We ran PBEsol ΔSCF on r²SCAN+rVV10 geometries on a surface Si atom (bonded to 3 Si, and to Si of the adsorbate; 0.3 Å below the adsorbate-free surface's top heavy atom) beside reacted SiF4 (split into F3Si (on Si) and F (on Si)) on bare (100)-oriented silicon surface with asymmetric dimers in a primitive (2×2) pattern (coverage 0.85 × 10¹⁴ cm⁻²) (remark: its lab check passed, but had no case like this; other products may be lower) and found that its Si 2p3/2 BE (vs. E_vac of the adsorbate-free surface, one-point calibration to experiment) is 104.59 eV and its Si 2p3/2 binding energy shift relative to the substrate peak is 0.25 eV.

We ran PBEsol ΔSCF on r²SCAN+rVV10 geometries on a Si atom (in C5H15N2Si; bonded to 2 N and C, and to O of the surface) of the adsorbed product of the step O-H* + SiMe2(NMe2)2 → O-SiMe(NMe2)2* + CH4 on amorphous SiO2 with 4.1 OH groups/nm² (coverage 0.69 × 10¹⁴ cm⁻²) (remark: its lab check passed, but had no case like this; one small patch, and a learned potential made the glass; the surface is metastable, as it has a lower form; the product may have lower forms) and found that its Si 2p3/2 BE (vs. E_vac of the adsorbate-free surface, one-point calibration to experiment) is 106.92 eV and its Si 2p3/2 binding energy shift relative to the substrate peak is -1.67 eV.